First-principles data

At the rev-vdW-DF2 level, the surface reaction Si3H8* → SiH3SiHSiH3* + H* on silicon-terminated TaSi2(10-12) precovered with 7.9 CH3/nm² (surface cell area 1.53 nm²) (remark: the layer has a lower arrangement that the search missed; the saddle has no imaginary mode on a rigid slab; the surface itself rearranges; counts from the reactant's rearranged layer; the top may be too high, as its layer is in a higher form than the reactant's; the saddle is mainly another motion than the bond's breaking; further bonds break past the saddle) shows a Si–H distance in the transition state, breaking bond of 1.75 Å, a net Bader charge of the adsorbate at the transition state of -0.56 e and a ZPE(TS) − ZPE(reactant state) of 0.00 eV.
At the rev-vdW-DF2 level, the reaction Si2H6* → SiH3SiH2* + H* on Si-terminated NiSi2(111) precovered with 5.2 CH2CHCH2 per nm² (1.15 nm² cell) (remark: the layer has a lower arrangement that the search missed; the surface itself rearranges; counts from the reactant's rearranged layer; the search may have missed a lower arrangement of the layer) shows a Si–H distance in the transition state, breaking bond of 3.11 Å, a magnitude of the TS imaginary frequency with the slab atoms held fixed of 546 cm^-1, a net Bader charge of the adsorbate at the transition state of -0.67 e and a ZPE(TS) − ZPE(reactant state) of -0.09 eV.
At the rev-vdW-DF2 level, the reaction Si3H8* → SiH3SiH2SiH2* + H* on Co/Si-terminated CoSi(100) precovered with 4.3 PF3 per nm² (1.17 nm² cell) shows a Si–H distance in the transition state, breaking bond of 2.26 Å, a magnitude of the TS imaginary frequency with the slab atoms held fixed of 370 cm^-1, a net Bader charge of the adsorbate at the transition state of 0.08 e and a ZPE(TS) − ZPE(reactant state) of -0.05 eV.
At the rev-vdW-DF2 level, the surface step Si3H8* → SiH3SiH2SiH2* + H* on the Ni termination of δ-Ni2Si(100) (cell axes b < a < c) covered beforehand with 2.9 CH2CHCH2 per nm² (surface cell area 1.05 nm²) (remark: the layer rearranges into a higher form than its reference, and a lower one may exist) shows a Si–H distance in the transition state, breaking bond of 3.00 Å, a magnitude of the TS imaginary frequency with the slab atoms held fixed of 133 cm^-1, a net Bader charge of the adsorbate at the transition state of -0.14 e and a ZPE(TS) − ZPE(reactant state) of -0.05 eV.
According to rev-vdW-DF2, SiH4* → SiH3* + H* on Si-terminated C54-TiSi2(111) with preadsorbed CH3 at 10.3 nm⁻² (surface cell area 1.36 nm²) (remark: the layer has a lower arrangement that the search missed; the surface itself rearranges; may include a further rebuilding of the surface) has a Si–H distance in the transition state, breaking bond of 1.69 Å, a magnitude of the TS imaginary frequency with the slab atoms held fixed of 234 cm^-1, a net Bader charge of the adsorbate at the transition state of -0.34 e and a ZPE(TS) − ZPE(reactant state) of 0.01 eV.
At the rev-vdW-DF2 level, the surface reaction SiH2Br(ads) → SiHBr(ads) + H(ads) on ScSi(010) with mixed Sc/Si termination (c < a < b) (remark: the saddle has no imaginary mode on a rigid slab) shows a Si–H distance in the transition state, breaking bond of 1.89 Å, a net Bader charge of the adsorbate at the transition state of -1.32 e and a ZPE(TS) − ZPE(reactant state) of -0.06 eV.
According to rev-vdW-DF2, the elementary step cyclo[C(CH2CH3)(SiH3)CHCHCHCH]* → cyclo[C(CH2CH3)(SiH2)CHCHCHCH]* + H* on the Co/Si-terminated CoSi2(110) surface (remark: the barrier may be too low, as DFT didn't follow the whole path; it probably has a faster way to split) has a Si–H distance in the transition state, breaking bond of 1.68 Å, a magnitude of the TS imaginary frequency with the slab atoms held fixed of 97 cm^-1, a net Bader charge of the adsorbate at the transition state of -1.21 e and a ZPE(TS) − ZPE(reactant state) of 0.03 eV.
At the rev-vdW-DF2 level, the surface reaction Si2H6_ad → SiH3SiH2_ad + H_ad on Si-terminated MoSi2(112) (tetragonal phase) in the presence of 6.5 coadsorbed Br per nm² (surface cell area 1.24 nm²) (remark: the layer has a lower arrangement that the search missed; the surface itself rearranges) shows a Si–H distance in the transition state, breaking bond of 1.63 Å, a magnitude of the TS imaginary frequency with the slab atoms held fixed of 96 cm^-1, a net Bader charge of the adsorbate at the transition state of 0.01 e and a ZPE(TS) − ZPE(reactant state) of -0.03 eV.
At the rev-vdW-DF2 level, the surface reaction SiH(CH3)3_ads → Si(CH3)3_ads + H_ads on Mo(110) with 10.7 × 10¹⁴ cm⁻² of preadsorbed Si (surface cell area 1.12 nm²) shows a Si–H distance in the transition state, breaking bond of 1.70 Å, a magnitude of the TS imaginary frequency with the slab atoms held fixed of 128 cm^-1, a net Bader charge of the adsorbate at the transition state of -0.11 e and a ZPE(TS) − ZPE(reactant state) of -0.07 eV.
At the rev-vdW-DF2 level, SiH2Cl2* → SiHCl2* + H* on F-precovered, Si-terminated Mo3Si(110) (14.8 F/nm²) (surface cell area 1.35 nm²) (remark: the layer has a lower arrangement that the search missed; the surface itself rearranges; counts from the reactant's rearranged layer; may include a further rebuilding of the surface) shows a Si–H distance in the transition state, breaking bond of 2.72 Å, a magnitude of the TS imaginary frequency with the slab atoms held fixed of 366 cm^-1, a net Bader charge of the adsorbate at the transition state of -0.31 e and a ZPE(TS) − ZPE(reactant state) of -0.04 eV.
At the rev-vdW-DF2 level, dissociation of adsorbed SiH3CH3 into SiH2CH3* and H* on the Ni/Si-terminated (111) surface of NiSi at a Cp precoverage of 1.9 nm⁻² (surface cell area 1.54 nm²) shows a Si–H distance in the transition state, breaking bond of 1.67 Å, a magnitude of the TS imaginary frequency with the slab atoms held fixed of 162 cm^-1, a net Bader charge of the adsorbate at the transition state of -0.15 e and a ZPE(TS) − ZPE(reactant state) of -0.09 eV.